Simulation summary

We ran HSE on the (Ta_Hf + La_Hf) complex in monoclinic HfO2 in #14 (ground-state structure at each charge state q) (remark: its two charges lie on unlike sites or axes; not checked against measurements) and found that its (1+/0) donor level above the valence band is 0.60 eV, its pressure coefficient of the (+1/0) transition level relative to the valence band maximum is -6 meV/GPa and its pressure dependence of the (+1/0) level depth below E_C, d(E_C − E_T)/dP is 6 meV/GPa. When 2H-WSe2 (P63/mmc) substitutionally doped with tin to 6.7×10²⁰ cm⁻³ (4.17% of the tungsten sites) (bulk layered compound, periodically repeated neutral dopant, undoped r2SCAN+rVV10 lattice parameters, site symmetry -6m2, scalar-relativistic) is calculated with TASK on r2SCAN+rVV10 geometries (remark: not checked against measurements; another form is close in energy, and other methods may prefer it), the shift ΔE of the lowest CBM-derived majority-spin level upon doping is -0.365 eV, the spectral weight of the lowest sublevel of the split conduction band edge (majority spin) is 10 %, the doping-induced shift of the second-lowest sublevel of the split conduction band edge (majority spin) is -0.302 eV, the majority-spin spectral weight of the second-lowest split conduction-band-edge level is 8 %, the majority-spin shift of the third-lowest conduction-band-edge sublevel upon doping is -0.097 eV and the SW of the third-lowest conduction-band-edge sublevel, majority spin is 36 %. When the (Si_Zr + F_O) complex in baddeleyite (O2Zr) (charge 0, spin 1/2, on the O site with 4 Zr at a mean 2.21 Å, about C1 symmetry, nucleus: O with 3 Zr at 2.08 to 2.18 Å, 2.67 Å from the atom with the most spin) is calculated with HSE (remark: this charge is never the stable one), the PAW-sphere p spin population of the atom is 0.016 electrons. We ran LAK on r2SCAN geometries on an O atom (bonded to 4 Zn; 3.27 Å from the defect) at interstitial H (charge +1; as a hydroxyl; nearest metals Zn at 2.4 Å, Zn at 2.4 Å, Zn at 2.4 Å, Ga at 2.6 Å and Zn at 2.8 Å) in gallium zinc oxide (amorphous, 1 Ga per 2 Zn) (remark: such values missed their lab check; a learned potential made the glass; includes a lasting rearrangement of the glass) and found that its C_Q (e²qQ/h) of ¹⁷O is -2.02 MHz. We ran LAK ΔSCF on r2SCAN geometries on a Ga atom (neighbours O at 1.81, 1.85, 1.88 and 1.92 Å; nearest metal Ga at 2.99 Å; 1.99 Å from the defect) at an O vacancy (charge +2; the missing O was bonded to 3 Ga; nearest metals Ga at 2.0 Å, Ga at 2.2 Å, Ga at 2.6 Å, Ga at 3.1 Å and Ga at 3.4 Å) in am-Ga2O3 (remark: not checked against measurements; a learned potential made the glass; without the cell's charged background, about 0.2 eV higher per unit of positive charge) and found that its ΔE_B(Ga 2p) with respect to the pristine-film Ga average is 0.59 eV. When pyridine adsorbed on bare Ge(111), with adatoms and rest atoms (2×2) (molecularly adsorbed at 0.60 per nm²) is calculated with r2SCAN+rVV10, the energy cost of deforming the surface to its adsorbed geometry is 0.93 eV, the adsorbate contribution to the deformation energy is 0.04 eV, the E_int between the deformed adsorbate and surface is -1.77 eV and the nonlocal dispersion contribution to the adsorption energy is -0.30 eV. We ran HISS + one-dimensional multiphonon theory with HSE06 coupling on the (H_i + Ti_Si) complex in beta-N4Si3 (total magnetic moment 1 μB for q = -2 and 0 μB for q = -3, metastable configuration at q = -2) (remark: a lower electronic state was found; the pair isn't bound at some charges; the repulsion is overstated; such values missed their lab check badly, and real capture can be far faster) and found that its direct MPE electron capture cross section at 300 K (initial charge -2) is 4.2e-22 cm². We ran RPBE//rev-vdW-DF2 on H2O2* dissociation to OOH* and H* on Ir(111) with 1.9 preadsorbed methylcyclopentadienyl groups per nm² (slab area 1.61 × 10⁻¹⁴ cm² per cell) and found that its intrinsic activation energy of the surface step, from the adsorbed reactant is 0.48 eV. We ran GGA-PBEsol on the band of the Si-H stretch of SiH bonded to three C (4 modes per cell) at the reacting site after the step Si-H* + Hf(NMe2)4 → Si-Hf(NMe2)3* + HNMe2 on (0001)-oriented SiC (4H polytype) with one hydrogen atom bonded to each uppermost silicon atom (computational cell 1.0 nm² in area) (remark: the product may have lower forms) and found that its ⟨d⟩ of the stretching bonds is 1.511 angstrom. When interstitial P in orthorhombic YF3 in Pnma (in the growth that favours it most, with chemical potentials relative to the elements of 0 eV for P) is calculated with r2SCAN with HSE06 band edges (remark: a lower state may be missing; an unsure finite-size correction; not checked against measurements), the charge-state +5 formation energy (E_F at the VB maximum) is -15.43 eV, the charge-state +4 formation energy (E_F at the VB maximum) is -10.99 eV, the charge-state +3 formation energy (E_F at the VB maximum) is -8.41 eV and the charge-state -5 formation energy (E_F at the VB maximum) is 47.31 eV. We ran LAK on r2SCAN geometries on an O atom (bonded to 4 Zn at 1.88 to 2.07 Å) in gallium zinc oxide (amorphous, 1 Ga per 5 Zn) (pristine structure from quench run 7) (remark: such values missed their lab check; a learned potential made the glass) and found that its C_Q (e²qQ/h) of ¹⁷O is 2.77 MHz. When the band of the bend of OH bonded to Si (one mode per cell) at the reacting site after the step O-H* + Ir(EtCp)(cod) → O-Ir(cod)* + EtCpH (cod = 1,5-cyclooctadiene) on hydroxylated α-cristobalite SiO2(101) (single silanols, 4.9 OH/nm²) (computational cell 1.6 nm² in area) is calculated with GGA-PBEsol (remark: not checked against measurements; another conformer than in r2SCAN+rVV10; the product may have lower forms), the absolute IR intensity A per cell (E-field perpendicular to the surface) is 26 km/mol. When the reaction Al(CH3CH(CH2)CH3)2(Me-amd)* → Al(CH3CH(CH2)CH3)2* + Me-amd* on Al-terminated NiAl(100) (Me-amd: N,N'-dimethylacetamidinate) is calculated with harmonic transition-state theory on r2SCAN+rVV10//rev-vdW-DF2 (remark: the same calculation in rev-vdW-DF2 missed its lab check on barriers), the log₁₀ of the forward rate constant k_f (s⁻¹) at 200 °C is 6.7, the log₁₀ of the forward rate constant k_f (s⁻¹) at 300 °C is 8.0, the log₁₀ of the forward rate constant k_f (s⁻¹) at 400 °C is 8.9, the log10(k_rev/s⁻¹) at 300 °C, per site at unit coverages is 5.4 and the log10 of the reaction probability per gas-surface collision at 300 °C is 0.0. When the reaction MoO2I2* → MoO2I* + I* on Mo(110) precovered with 10.7 NH per nm² (1.12 nm² cell) is calculated with harmonic transition-state theory on r2SCAN+rVV10//rev-vdW-DF2 (remark: the same calculation in rev-vdW-DF2 missed its lab check on clean surfaces' barriers; the layer rearranges into a higher form than its reference, and a lower one may exist; may be too fast, as any rise to the separated fragments isn't counted), the log₁₀ of the forward rate constant k_f (s⁻¹) at 200 °C is -0.1, the log₁₀ of the forward rate constant k_f (s⁻¹) at 300 °C is 2.2, the log₁₀ of the forward rate constant k_f (s⁻¹) at 400 °C is 3.7 and the log10 of the reactive uptake coefficient at 300 °C, excluding site blocking by the layer is 0.0. When a Cl atom (in Cl3Si; bonded to Si; Cl-Si 2.07 Å; one of 2 alike) of the adsorbed product of the step Si2Cl6 → SiCl3* + SiCl3* (SiCl3 = trichlorosilyl) on bare AlN(10-10) (coverage 1.08 per nm²) is calculated with HSE06 ΔSCF on r2SCAN+rVV10 geometries (remark: its lab check passed, but had no case like this; the product may have lower forms), the Cl 2p3/2 core-level binding energy (CLBE, from the surface's pre-adsorption vacuum level, aligned to one measured peak) is 204.23 eV. When a Zn atom (with a share of the trapped electrons; neighbours O at 1.97, 1.97 and 2.22 Å; nearest metal Zn at 2.36 Å; 2.2 Å from the defect) at interstitial H (charge -1; as a hydroxyl; nearest metals Zn at 2.2 Å, Zn at 2.5 Å, Zn at 2.6 Å, In at 2.8 Å and In at 2.9 Å) in indium zinc oxide (amorphous, 1 In per 2 Zn) is calculated with r²SCAN (remark: such values missed their lab check; a learned potential made the glass; it may ionize in a larger cell; metals trap two of the electrons, and in HSE06 such forms are almost never as stable as charge +1), the zinc-67 quadrupolar coupling C_Q is 19.9 MHz and the EFG tensor asymmetry is 0.64. When an O atom (bonded to 1 Ga and 2 Zn; 2.62 Å from the defect) at interstitial H (charge +1; as a hydroxyl; nearest metals Ga at 2.4 Å, Ga at 2.6 Å, Zn at 2.6 Å, Ga at 2.6 Å and Zn at 3.2 Å) in amorphous Ga-Zn oxide (Ga:Zn = 2:1) is calculated with r²SCAN (remark: not checked against measurements; a learned potential made the glass; without the cell's charged background, about 0.2 eV higher per unit of positive charge; with the core hole its sign may differ), the initial-state contribution to the O 1s binding energy shift from the average over O atoms in the defect-free film is -0.66 eV and the O 1s binding energy shift in the initial-state approximation, relative to the same atom without the defect is 0.31 eV. When a Nb_Ga center in wurtzite GaN in #186 (orientation-averaged, 1E20 defects/cm3, defect charge +1 e, 1 unpaired e⁻, free-carrier scattering not included) is calculated with PBEsol (partly with r2SCAN force constants) + T-matrix and Boltzmann transport (remark: the same calculation in r2SCAN missed its lab check on dopants that give free carriers; the defect's scattering is probably a little low; leaves out scattering by the defect's spin or reorientation; from a small supercell, whose images affect the defect strongly; sensitive to a small gap between the defect's levels), the 300 K lattice thermal conductivity with phonon MFPs boundary-limited to 20 nm is 16.5 W/m·K, the 300 K lattice thermal conductivity with phonon MFPs boundary-limited to 100 nm is 36.4 W/m·K and the 300 K lattice thermal conductivity with phonon MFPs boundary-limited to 1000 nm is 64.2 W/m·K. When the reaction O-InEt2* + H2O → O-InEt(OH)* + C2H6 (co-reactant's ligand exchange; following O-H* + InEt3 → O-InEt2* + C2H6; the grafted In is bonded to one O and one OH of the surface) on hydroxylated rutile SnO2(110) with 4.7 terminal and 4.7 bridging OH groups per nm² (slab model with a 1.29 nm² lateral cell) is calculated with transition-state theory on rev-vdW-DF2//r2SCAN+rVV10 (remark: r2SCAN+rVV10 missed its lab check on barriers; a higher saddle may lie on the way; sensitive to the slab's thickness), the log10(rate/s⁻¹) per free site from the gas at 1 Torr, 100 °C is -0.6, the log10(rate/s⁻¹) per free site from the gas at 1 Torr, 200 °C is -0.1, the log10(rate/s⁻¹) per free site from the gas at 1 Torr, 300 °C is 0.3, the log10(rate/s⁻¹) per free site from the gas at 1 Torr, 400 °C is 0.6, the base-10 logarithm of the rate constant (s⁻¹) at 100 °C, with the adsorbed state as the initial state is 1.4 and the base-10 logarithm of the rate constant (s⁻¹) at 200 °C, with the adsorbed state as the initial state is 3.9. When the reaction Nb-O + CH3OH → Nb-OCH3 + H-O of one molecule with one Nb-O bond in Nb2O5 in non-crystalline form (one 1.8-Å bond, selected as giving a low product energy, whose attacked Nb carries 5 O and whose leaving O carries 2 Nb set at 142° to the bond, before the molecule is present) is calculated with r2SCAN+rVV10 (remark: a learned potential made the glass), the Bader charge on Nb at the site of attack is 2.84 e and the Bader charge of the leaving oxygen is -1.09 e. We ran HSE06 on r2SCAN geometries on an In atom (bonded to 6 O and 1 H; to 6 O without the defect; 1.91 Å from the defect) at an O vacancy with one H 2.3 Å away (charge -1; as H on metal; the missing O was bonded to 1 In and 2 Zn; the metals nearest to the vacant site are Zn at 1.5 Å, Zn at 1.6 Å, In at 1.8 Å, In at 3.0 Å and In at 3.7 Å) in amorphous In-Zn oxide (In:Zn = 5:1) (remark: such values missed their lab check, which had only other elements; a learned potential made the glass; it may ionize in a larger cell; metals trap two of the electrons, and in HSE06 such forms are almost never as stable as charge +1; the sign means little, as η is near 1) and found that its ¹¹⁵In quadrupolar coupling constant C_Q is 228 MHz. When one impact of a neutral 50 eV Ar atom on clean (100) surface of MgO (at normal incidence, trajectory 1.09 Å from an outermost O and 1.11 Å from an outermost Mg, 0 K substrate, depths referenced to the uppermost host atom, positive downward, negative above it) is calculated with r2SCAN molecular dynamics (remark: the total energy wasn't well conserved; one trajectory, not a mean), the E_k(projectile) at t = 23.1 fs is 18.41 eV, the E_k(projectile) at t = 32.2 fs is 8.10 eV, the E_k(projectile) at t = 125.9 fs is 1.44 eV, the E_k(projectile) at t = 169.5 fs is 6.48 eV, the E_k(projectile) at t = 202.3 fs is 7.77 eV and the E_k(projectile) at t = 234.2 fs is 7.74 eV. We ran rev-vdW-DF2 on Si3H8* + Cl* → SiH3SiH2SiH2* + HCl* on the Si-terminated HfSi(210) surface (b < c < a) (remark: this method missed its lab check; an adsorbate has partly split; a reactant or product has no intact minimum) and found that its E_act vs. separately adsorbed reactants is 2.01 eV. We ran r2SCAN+rVV10 on the reaction 1/2 S2(g) → S(surface) on copper (100) surface, bare before adsorption, with 7.9 × 10¹⁴ S atoms/cm² adsorbed (periodic surface cell, 1.01 nm² in area) (remark: this method missed its lab check) and found that its mean energy of reaction for building up this coverage from zero is -2.28 eV and its incremental reaction energy, averaged from 3.9 per nm² up to this coverage is -1.66 eV. We ran HSE on the Si_C defect near the SiO2/4H-SiC interface, polar-face model 3 (SiO2 on silicon-face (0001) 4H-SiC, site in the SiC 3.8 Å away from interface 1, with 4 nearest-neighbour Si) (remark: one site in one model) and found that its net spin moment, q = 0 is 0.00 μB, its distance from the Si atom to its nearest bonded neighbour, Si, charge state 0 is 2.147 angstrom and its IAO partial charge on Si (charge state 0) is -0.24 e. When C substituting for Si at the coincidence interface of C54 TiSi2(001) with Ru(0001) (most stable site, one solute atom per 0.79 nm², matched at 1:3 surface cells, rotated by 29.9°, Ru strained by 2% and 1.4%, with a the shortest axis and c the longest) is calculated with r²SCAN (remark: an idealized interface, with no sites tried inside the Ru), the nearest Si neighbor distance of the C solute is 1.91 angstrom, the nearest Ti neighbor distance of the C solute is 2.05 angstrom, the nearest Ru neighbor distance of the C solute is 2.09 angstrom, the C solute charge from Bader analysis is -1.77 e and the Voronoi volume V_V of solute C is 12.0 Å³. We ran LAK on r2SCAN geometries on an O atom (bonded to 3 In and 1 Zn at 1.90 to 2.28 Å) in amorphous InGaZnO_x (In/Ga/Zn molar ratio 2/1/3) (pristine structure from quench run 3) (remark: such values missed their lab check; a learned potential made the glass) and found that its C_Q (e²qQ/h) of ¹⁷O is 1.48 MHz. When a Mg_B center in c-BN (total spin moment of 2 μB in the +1 charge state and 1 μB in the 0 charge state) is calculated with DD-r2SCAN (remark: the carrier changes its orbital on the way; from an extrapolated curve; such barriers missed their lab check, and real ones can be far lower), the classical barrier to hole trapping by the defect in charge state 0, from configuration-coordinate curves is 0.00 eV and the Marcus-theory energy barrier to hole capture, initial charge 0 is 0.00 eV. We ran BEEF-vdW on rev-vdW-DF2 geometries on an ordered monolayer of the carboxylic acid C9H18O2 (R-COOH → RCOO* + ½ H2, R = octyl) on bare (111)-oriented rhodium surface (remark: this kind of calculation missed its lab check) and found that its grafting density giving the lowest per-molecule energy (of 4.02, 4.6 and 5.36) is 5.36 molecules/nm². When gaseous BOF2 (name: difluorooxoboron) is calculated with G0W0@ωB97X-D3(BJ)//ωB97X-D3(BJ) (remark: not checked against measurements), the binding energy of occupied level 13 counted down from the HOMO, degenerate levels counted once is 31.5 eV, the binding energy of occupied level 14 counted down from the HOMO, degenerate levels counted once is 33.6 eV, the binding energy of occupied level 15 counted down from the HOMO, degenerate levels counted once is 39.0 eV and the binding energy of occupied level 16 counted down from the HOMO, degenerate levels counted once is 39.5 eV. When an adlayer of CHC on Al/Cu-terminated η2-CuAl(001) (axes b < c < a) (1.23 nm² cell) is calculated with r2SCAN+rVV10//rev-vdW-DF2 (remark: not checked against measurements; the surface itself rearranges), the average formation energy per adsorbate with respect to CH4 and H2 gases, 4.1 adsorbates/nm² is 4.01 eV, the average formation energy per adsorbate with respect to CH4 and H2 gases, 5.7 adsorbates/nm² is 4.03 eV, the average formation energy per adsorbate with respect to CH4 and H2 gases, 8.1 adsorbates/nm² is 4.10 eV, the average formation energy per adsorbate with respect to CH4 and H2 gases, 9.7 adsorbates/nm² is 4.21 eV and the average formation energy per adsorbate with respect to CH4 and H2 gases, 10.6 adsorbates/nm² is 4.29 eV. When a free-standing (001)-cut membrane of rutile-structured TiO2 (P42/mnm) comprising 10 cationic layers (2×2 supercell, 8 HF adsorbed on each surface per 84 Å² cell) is calculated with r2SCAN+rVV10 (remark: not checked against measurements; sensitive to the arrangement of H), the average bond length of 2-fold cation-coordinated OH at the termination with the lower vacuum level is 2.00 angstrom, the average partial charge (Bader) on OH attached to 2 cations on the face where the vacuum level is lower is -0.59 e, the average bond distance d_avg on the lower-vacuum-level face for H2O coordinated by 1 cation is 2.11 angstrom and the mean Bader charge on H2O coordinated to 1 cation on the lower-vacuum-level side is 0.08 e.